Relaxed structures from a DFT study of interstitial Cu at the Zn core of the 30° Shockley partial in ZnSe (F-43m)

They can include metastable forms and reference structures, such as a clean host or a free molecule. Learned potentials proposed many of the starting structures, and made any amorphous part.

The defect in the dipole's cell (CuSe288Zn288, charge +1), relaxed in r2SCAN:
577
Lattice="21.4935 -19.6491 0.9503 20.2659 19.6491 -1.1305 0 0 16.0278" pbc="T T T"
Se 11.007 9.372 -0.539
Zn 27.235 10.265 -0.515
Se 27.236 12.687 -0.482
Se 15.689 6.111 -0.379
Zn 24.947 6.979 -0.399
Se 17.987 9.382 -0.38
Se 24.937 9.412 -0.424
Zn 13.328 10.175 -0.442
Zn 20.3 10.206 -0.374
Se 13.352 12.659 -0.445
Se 20.313 12.659 -0.358
Zn 15.687 13.451 -0.372
Zn 22.631 13.496 -0.386
Zn 22.715 3.685 -0.258
Se 22.662 6.129 -0.342
Zn 17.998 6.923 -0.343
Se 22.665 15.943 -0.321
Zn 18.08 16.75 -0.279
Se 20.436 2.851 -0.241
Se 25.227 -0.437 -0.064
Zn 20.603 0.404 -0.081
Zn 27.463 0.442 -0.09
Zn 13.691 0.388 -0.032
Se 16.16 -3.693 0.146
Se 23.11 -3.69 0.096
Zn 18.445 -2.867 0.085
Zn 25.414 -2.898 0.123
Se 27.859 -6.96 0.248
Se 30.179 -3.638 0.225
Se 13.918 -6.966 0.329
Zn 30.179 -6.157 0.32
Zn 11.543 -2.864 0.287
Zn 9.289 -6.144 0.542
Zn 32.519 -2.95 0.513
Se 9.271 -3.732 0.613
Se 37.23 -3.726 0.647
Zn 4.726 -2.855 0.747
Se 39.688 -0.434 0.798
Se 32.706 -0.333 0.788
Se 4.805 -0.407 0.853
Zn 2.543 0.424 0.949
Zn 37.423 0.414 0.858
Zn 9.391 0.275 1.05
Se 37.602 2.86 1.075
Zn 5.129 3.67 1.191
Zn 33.124 3.85 1.244
Se 33.069 6.236 1.27
Se 9.818 2.757 1.366
Zn 7.522 6.888 1.399
Zn 30.625 0.666 1.467
Se 30.75 3.061 1.514
Se 12.166 6.041 1.535
Zn 28.394 7.046 1.479
Se 28.406 9.459 1.48
Zn 26.084 13.511 1.536
Zn 12.172 3.53 1.591
Se 26.127 6.157 1.602
Zn 14.478 6.88 1.612
Se 14.492 9.361 1.567
Se 21.466 9.392 1.628
Zn 16.812 10.177 1.62
Zn 23.77 10.229 1.588
Se 16.837 12.645 1.632
Se 23.773 12.667 1.609
Se 16.954 2.848 1.726
Zn 26.14 3.729 1.684
Se 19.186 6.12 1.667
Zn 21.484 6.945 1.66
Zn 19.163 13.469 1.651
Se 19.209 15.928 1.717
Zn 21.542 16.771 1.696
Se 23.891 2.851 1.758
Zn 19.246 3.667 1.751
Se 21.779 -0.425 1.939
Zn 17.142 0.398 1.917
Zn 24.05 0.408 1.926
Se 14.878 -0.427 1.973
Se 28.643 -0.442 1.962
Se 24.255 -16.771 2.104
Zn 19.674 -15.941 2.136
Se 19.624 -3.685 2.098
Se 26.625 -3.691 2.149
Zn 14.97 -2.868 2.138
Zn 21.92 -2.877 2.087
Se 19.707 -13.493 2.206
Se 26.662 -13.509 2.223
Zn 22.038 -12.674 2.188
Se 22.042 -10.218 2.21
Zn 17.421 -9.382 2.249
Zn 24.366 -9.418 2.227
Se 24.349 -6.953 2.192
Se 17.383 -6.946 2.228
Zn 26.668 -6.17 2.238
Zn 19.688 -6.132 2.18
Zn 28.947 -2.939 2.205
Zn 15.139 -12.624 2.301
Se 29.02 -10.267 2.316
Se 15.106 -10.203 2.327
Se 31.35 -6.956 2.344
Zn 12.748 -6.132 2.334
Se 12.702 -3.717 2.285
Zn 31.339 -9.455 2.399
Zn 10.457 -9.379 2.484
Se 10.445 -6.963 2.529
Zn 33.678 -6.167 2.491
Se 33.711 -3.657 2.532
Zn 36.083 -2.903 2.644
Zn 8.133 -2.825 2.626
Se 5.827 -3.713 2.734
Se 36.208 -0.429 2.824
Zn 40.863 0.413 2.813
Se 1.377 -0.419 2.943
Zn 6.016 0.364 2.863
Zn 33.981 0.496 2.866
Se 8.224 -0.468 2.978
Zn 36.5 3.737 3.085
Se 6.265 2.836 3.195
Se 34.164 2.907 3.197
Zn 31.914 7.041 3.308
Zn 8.666 3.497 3.382
Se 8.673 6.028 3.405
Se 29.591 6.25 3.467
Zn 10.989 6.867 3.515
Se 11.003 9.364 3.463
Zn 27.234 10.266 3.498
Se 13.345 12.666 3.547
Se 27.236 12.687 3.527
Se 13.434 2.797 3.633
Zn 29.496 3.869 3.616
Se 15.688 6.104 3.624
Zn 24.949 6.978 3.613
Se 17.987 9.38 3.626
Se 24.938 9.411 3.586
Zn 13.322 10.179 3.556
Zn 20.3 10.204 3.633
Se 20.314 12.658 3.649
Zn 15.681 13.457 3.63
Zn 22.631 13.495 3.622
Se 27.317 2.876 3.694
Zn 15.725 3.637 3.704
Se 22.664 6.129 3.667
Zn 17.997 6.919 3.662
Se 22.665 15.941 3.688
Zn 18.072 16.753 3.724
Se 20.436 2.851 3.77
Zn 22.715 3.685 3.755
Se 11.441 -0.511 3.856
Se 18.321 -0.419 3.94
Zn 20.598 0.404 3.928
Se 25.229 -0.435 3.951
Zn 13.649 0.324 3.979
Zn 27.462 0.451 3.958
Se 20.779 -16.783 4.13
Zn 23.12 -15.952 4.111
Se 23.112 -3.69 4.104
Zn 18.439 -2.866 4.092
Zn 25.416 -2.897 4.135
Se 23.175 -13.493 4.188
Zn 18.581 -12.657 4.22
Zn 25.512 -12.691 4.221
Se 18.57 -10.215 4.246
Se 25.529 -10.222 4.235
Zn 20.888 -9.401 4.215
Se 20.859 -6.95 4.186
Zn 16.211 -6.122 4.233
Zn 23.171 -6.149 4.188
Se 16.152 -3.686 4.151
Se 30.197 -3.638 4.242
Se 16.254 -13.481 4.286
Zn 13.945 -9.381 4.342
Zn 27.86 -9.437 4.302
Se 13.913 -6.958 4.332
Se 27.86 -6.952 4.255
Zn 30.182 -6.151 4.332
Zn 11.561 -2.843 4.326
Se 11.627 -10.194 4.47
Zn 9.285 -6.129 4.554
Se 9.27 -3.724 4.611
Se 37.221 -3.72 4.644
Zn 32.544 -2.916 4.559
Zn 4.726 -2.857 4.758
Se 32.754 -0.41 4.825
Se 39.679 -0.432 4.798
Zn 37.408 0.413 4.848
Se 4.805 -0.409 4.875
Zn 2.543 0.421 4.96
Se 37.588 2.86 5.065
Zn 5.117 3.674 5.184
Zn 33.086 3.814 5.227
Se 33.07 6.219 5.285
Zn 30.731 0.662 5.423
Se 9.899 2.764 5.438
Zn 7.515 6.9 5.374
Se 30.766 3.028 5.512
Se 12.184 6.085 5.539
Zn 28.405 7.041 5.497
Se 28.408 9.455 5.489
Zn 26.092 13.514 5.545
Zn 12.205 3.601 5.588
Se 26.133 6.155 5.611
Zn 14.498 6.9 5.613
Se 14.496 9.376 5.568
Se 21.468 9.394 5.636
Zn 16.816 10.185 5.623
Zn 23.773 10.231 5.597
Se 16.836 12.652 5.633
Se 23.779 12.672 5.617
Se 16.95 2.85 5.731
Zn 26.147 3.725 5.702
Se 19.185 6.121 5.675
Zn 21.485 6.946 5.669
Zn 19.161 13.472 5.655
Se 19.205 15.93 5.719
Zn 21.536 16.773 5.701
Zn 10.273 0.276 5.766
Se 23.895 2.852 5.768
Zn 19.244 3.667 5.759
Se 21.778 -0.425 5.947
Zn 17.143 0.401 5.93
Zn 24.049 0.408 5.937
Se 14.88 -0.43 5.99
Se 28.705 -0.418 5.96
Se 24.25 -16.773 6.112
Zn 19.655 -15.944 6.138
Se 19.624 -3.685 6.103
Zn 21.92 -2.876 6.093
Se 19.707 -13.496 6.214
Se 26.658 -13.506 6.224
Zn 22.036 -12.675 6.196
Se 22.043 -10.219 6.218
Zn 24.367 -9.417 6.235
Se 24.352 -6.952 6.2
Se 17.382 -6.947 6.232
Zn 26.671 -6.166 6.247
Zn 19.687 -6.133 6.186
Se 26.633 -3.686 6.157
Zn 14.979 -2.868 6.157
Zn 28.951 -2.915 6.203
Zn 15.131 -12.629 6.304
Se 29.017 -10.262 6.314
Se 15.104 -10.205 6.334
Zn 17.418 -9.385 6.255
Zn 12.751 -6.146 6.35
Se 12.714 -3.73 6.303
Zn 31.339 -9.462 6.404
Se 31.352 -6.965 6.351
Zn 10.458 -9.383 6.493
Se 10.445 -6.968 6.533
Zn 33.685 -6.192 6.504
Se 33.729 -3.702 6.556
Zn 8.163 -2.858 6.646
Se 5.843 -3.704 6.742
Zn 36.086 -2.911 6.655
Se 36.228 -0.44 6.835
Zn 40.853 0.414 6.814
Se 1.367 -0.418 6.948
Se 8.213 -0.441 6.904
Zn 5.983 0.438 6.871
Zn 33.99 0.461 6.854
Zn 36.488 3.721 7.079
Se 6.277 2.879 7.192
Se 34.159 2.885 7.19
Zn 31.909 7.036 7.308
Zn 8.675 3.615 7.37
Se 8.666 6.097 7.4
Zn 29.552 3.827 7.533
Se 29.595 6.229 7.481
Zn 11 6.875 7.53
Se 11.007 9.368 7.474
Zn 27.239 10.258 7.509
Se 27.238 12.682 7.536
Se 13.444 2.828 7.639
Se 15.688 6.112 7.633
Zn 24.956 6.975 7.621
Se 17.985 9.384 7.631
Se 24.94 9.409 7.594
Zn 13.329 10.17 7.567
Zn 20.298 10.207 7.639
Se 13.354 12.65 7.56
Zn 15.685 13.452 7.638
Zn 22.629 13.497 7.627
Se 27.339 2.882 7.704
Zn 15.744 3.649 7.716
Se 22.668 6.13 7.675
Zn 17.997 6.924 7.67
Se 20.311 12.66 7.654
Se 22.664 15.943 7.691
Zn 18.077 16.751 7.732
Se 20.44 2.853 7.777
Zn 22.722 3.686 7.764
Se 11.45 -0.466 7.936
Se 18.327 -0.42 7.947
Zn 20.602 0.406 7.936
Zn 27.481 0.455 7.938
Se 25.243 -0.432 7.953
Zn 13.691 0.389 7.982
Se 20.773 -16.782 8.131
Zn 23.115 -15.952 8.119
Se 23.114 -3.688 8.11
Zn 18.445 -2.866 8.099
Zn 25.419 -2.892 8.138
Se 23.177 -13.494 8.195
Zn 18.575 -12.661 8.224
Zn 25.516 -12.696 8.229
Se 25.529 -10.226 8.243
Zn 20.885 -9.401 8.221
Se 20.859 -6.95 8.193
Zn 16.214 -6.128 8.24
Zn 23.17 -6.147 8.194
Se 16.16 -3.693 8.161
Se 30.199 -3.642 8.242
Se 16.251 -13.491 8.289
Se 18.568 -10.217 8.252
Zn 13.945 -9.389 8.35
Zn 27.863 -9.448 8.312
Se 13.918 -6.966 8.344
Se 27.862 -6.959 8.262
Zn 30.182 -6.152 8.335
Zn 11.543 -2.864 8.302
Se 11.627 -10.198 8.479
Zn 9.289 -6.145 8.557
Se 9.27 -3.733 8.627
Zn 32.549 -2.935 8.56
Se 37.229 -3.727 8.653
Zn 4.724 -2.855 8.76
Se 32.757 -0.427 8.825
Se 39.688 -0.434 8.808
Se 4.804 -0.407 8.865
Zn 37.418 0.409 8.851
Zn 2.542 0.423 8.96
Zn 9.39 0.275 9.064
Se 37.589 2.857 9.066
Zn 5.128 3.669 9.205
Zn 33.096 3.802 9.211
Se 33.072 6.209 9.286
Zn 30.738 0.647 9.431
Se 9.818 2.756 9.38
Zn 7.521 6.885 9.412
Se 30.774 3.014 9.511
Se 12.165 6.04 9.549
Zn 28.418 7.02 9.504
Se 28.413 9.44 9.5
Zn 26.083 13.511 9.55
Zn 12.171 3.529 9.604
Se 26.139 6.152 9.623
Zn 14.477 6.877 9.624
Se 14.491 9.358 9.58
Se 21.464 9.393 9.641
Zn 16.81 10.175 9.632
Zn 23.769 10.229 9.601
Se 16.836 12.643 9.642
Se 23.772 12.668 9.622
Se 16.953 2.849 9.74
Zn 26.166 3.721 9.704
Se 19.185 6.121 9.68
Zn 21.484 6.946 9.673
Zn 19.161 13.469 9.663
Se 19.209 15.927 9.727
Zn 21.541 16.771 9.708
Se 23.909 2.853 9.776
Zn 19.246 3.668 9.765
Zn 17.141 0.399 9.931
Zn 24.057 0.408 9.938
Se 14.877 -0.428 9.987
Se 21.784 -0.423 9.953
Se 28.706 -0.425 9.958
Se 24.254 -16.772 10.116
Zn 19.652 -15.945 10.14
Se 19.625 -3.685 10.111
Zn 21.921 -2.875 10.099
Se 19.706 -13.496 10.219
Se 26.661 -13.51 10.237
Zn 22.034 -12.675 10.201
Se 22.042 -10.219 10.223
Zn 24.365 -9.417 10.24
Se 24.351 -6.952 10.205
Se 17.383 -6.948 10.242
Zn 26.67 -6.166 10.249
Zn 19.687 -6.133 10.193
Se 26.633 -3.687 10.161
Zn 14.97 -2.869 10.152
Zn 28.953 -2.919 10.202
Zn 15.132 -12.634 10.302
Se 29.018 -10.271 10.329
Se 15.105 -10.21 10.341
Zn 17.418 -9.386 10.261
Zn 12.747 -6.133 10.348
Se 12.701 -3.718 10.299
Zn 31.337 -9.462 10.412
Se 31.351 -6.967 10.357
Zn 10.457 -9.381 10.497
Se 10.444 -6.965 10.544
Zn 33.687 -6.206 10.509
Se 33.738 -3.718 10.558
Zn 8.131 -2.826 10.64
Se 5.826 -3.713 10.747
Zn 36.091 -2.919 10.659
Se 36.236 -0.445 10.84
Zn 40.865 0.412 10.819
Zn 33.998 0.45 10.823
Zn 6.014 0.364 10.876
Se 8.223 -0.468 10.992
Se 1.379 -0.42 10.955
Zn 36.494 3.725 11.073
Se 6.264 2.836 11.208
Se 34.168 2.874 11.184
Zn 31.919 7.037 11.299
Zn 8.665 3.495 11.396
Se 8.672 6.026 11.419
Zn 29.548 3.807 11.492
Se 29.61 6.206 11.504
Zn 10.988 6.864 11.53
Se 11.003 9.359 11.478
Zn 27.234 10.263 11.506
Se 27.236 12.685 11.538
Se 13.433 2.797 11.647
Se 15.686 6.104 11.639
Zn 24.949 6.977 11.621
Se 17.985 9.38 11.64
Se 24.937 9.411 11.598
Zn 13.325 10.164 11.575
Zn 20.297 10.205 11.646
Se 13.352 12.647 11.572
Zn 15.685 13.446 11.645
Zn 22.629 13.496 11.635
Se 27.352 2.871 11.725
Zn 15.723 3.637 11.717
Se 22.663 6.13 11.679
Zn 17.994 6.92 11.675
Se 20.312 12.659 11.663
Se 22.664 15.942 11.702
Zn 18.081 16.748 11.739
Se 20.438 2.852 11.781
Zn 22.718 3.686 11.763
Se 11.439 -0.512 11.87
Zn 20.598 0.404 11.939
Zn 27.486 0.441 11.931
Se 18.321 -0.419 11.952
Se 25.244 -0.434 11.958
Zn 13.647 0.323 11.993
Se 20.776 -16.783 12.133
Zn 23.117 -15.953 12.121
Se 23.113 -3.69 12.116
Zn 18.439 -2.866 12.104
Zn 25.416 -2.896 12.141
Se 23.174 -13.494 12.201
Zn 18.579 -12.661 12.229
Zn 25.511 -12.692 12.234
Se 25.527 -10.223 12.249
Zn 20.887 -9.402 12.227
Se 20.859 -6.951 12.199
Zn 16.21 -6.124 12.245
Zn 23.17 -6.15 12.2
Se 16.152 -3.687 12.164
Se 30.197 -3.644 12.248
Se 16.253 -13.491 12.293
Se 18.569 -10.218 12.259
Zn 27.859 -9.439 12.314
Se 13.913 -6.961 12.346
Se 27.859 -6.954 12.267
Zn 30.181 -6.155 12.34
Zn 11.56 -2.843 12.34
Zn 13.944 -9.384 12.351
Se 11.627 -10.199 12.483
Zn 9.284 -6.13 12.566
Se 9.269 -3.724 12.624
Zn 32.554 -2.965 12.553
Se 37.231 -3.731 12.661
Zn 4.724 -2.856 12.771
Se 32.768 -0.454 12.797
Se 39.696 -0.436 12.814
Zn 37.429 0.401 12.85
Se 4.804 -0.408 12.889
Zn 2.542 0.422 12.974
Se 37.597 2.854 13.062
Zn 5.116 3.674 13.197
Zn 33.126 3.831 13.178
Se 33.071 6.224 13.291
Zn 7.515 6.899 13.388
Zn 30.758 0.571 13.52
Se 9.898 2.764 13.452
Zn 28.398 7.037 13.496
Se 28.407 9.451 13.497
Se 30.812 2.964 13.61
Zn 12.205 3.601 13.602
Se 12.184 6.085 13.555
Se 26.129 6.155 13.623
Zn 14.498 6.898 13.63
Se 14.497 9.373 13.59
Se 21.466 9.394 13.648
Zn 16.817 10.182 13.64
Zn 23.77 10.233 13.607
Se 23.777 12.673 13.629
Zn 26.09 13.517 13.554
Se 16.949 2.849 13.744
Zn 26.148 3.727 13.706
Se 19.183 6.121 13.687
Zn 21.482 6.947 13.679
Se 16.838 12.649 13.652
Zn 19.163 13.47 13.671
Se 19.208 15.929 13.737
Zn 21.539 16.772 13.717
Zn 10.273 0.276 13.78
Se 23.897 2.851 13.776
Zn 19.242 3.667 13.769
Zn 17.142 0.401 13.943
Zn 24.051 0.407 13.938
Se 14.879 -0.431 14.003
Se 21.779 -0.425 13.957
Se 28.685 -0.439 13.967
Se 24.247 -16.772 14.124
Zn 19.668 -15.945 14.144
Se 19.624 -3.686 14.116
Zn 21.92 -2.877 14.105
Se 19.707 -13.496 14.226
Se 26.658 -13.506 14.238
Zn 22.038 -12.676 14.209
Se 22.042 -10.22 14.231
Zn 24.366 -9.42 14.248
Se 24.349 -6.955 14.213
Se 17.382 -6.947 14.246
Zn 19.687 -6.133 14.199
Se 26.623 -3.695 14.167
Zn 14.979 -2.868 14.17
Zn 28.938 -2.93 14.202
Zn 15.135 -12.629 14.299
Se 29.016 -10.262 14.327
Se 15.105 -10.206 14.346
Zn 17.419 -9.384 14.265
Zn 26.667 -6.173 14.258
Se 12.713 -3.731 14.316
Zn 31.339 -9.464 14.418
Se 31.35 -6.965 14.364
Zn 12.751 -6.147 14.362
Zn 10.456 -9.384 14.501
Se 10.445 -6.969 14.546
Zn 33.686 -6.205 14.52
Se 33.733 -3.707 14.569
Zn 8.163 -2.857 14.659
Zn 36.095 -2.935 14.668
Zn 34.059 0.436 14.734
Se 5.842 -3.702 14.755
Zn 40.859 0.415 14.833
Se 36.26 -0.453 14.853
Se 8.213 -0.44 14.919
Zn 5.982 0.439 14.885
Se 1.371 -0.418 14.965
Zn 36.633 3.766 15.096
Se 6.276 2.88 15.206
Se 34.211 2.913 15.183
Zn 31.908 7.044 15.31
Zn 8.675 3.616 15.384
Se 8.667 6.098 15.414
Se 29.589 6.252 15.49
Zn 11.001 6.877 15.544
Cu 32.009 1.837 15.631
Zn 29.492 3.869 15.559
Se 13.444 2.828 15.653
Se 27.319 2.872 15.718
Zn 15.744 3.648 15.731
Se 11.45 -0.466 15.95
Se 18.327 -0.421 15.959
Se 20.773 -16.78 16.146
Zn 23.118 -15.952 16.133
Se 23.177 -13.494 16.209
Zn 18.588 -12.65 16.237
Zn 25.517 -12.696 16.244
Zn 20.889 -9.399 16.234
Se 20.858 -6.949 16.206
Zn 23.169 -6.149 16.208
Se 16.254 -13.47 16.302
Se 18.569 -10.211 16.266
Se 25.529 -10.226 16.257
Zn 27.863 -9.449 16.326
Zn 16.214 -6.128 16.253
Zn 13.946 -9.387 16.361
Se 11.626 -10.194 16.49
